At the ensemble Monte Carlo (on r²SCAN's valleys corrected by HSE06) level, alpha-gallium(III) oxide (bands: hse06, direction: fastest, kelvin: 300, field: 100, length: 50) shows an electron vd,max of 2.74 10⁷ cm/s, an electric field to reach 90% of the maximum electron drift velocity of 340 kV/cm, a field Ep at the maximum of the electron velocity-field characteristic of 450 kV/cm, an electron drift velocity reduction from E_peak to 2E_peak of 31 %, a v_drift (electrons, F = 100 kV/cm) of 1.46 10⁷ cm/s and an average electron energy at 100 kV/cm of 0.060 eV.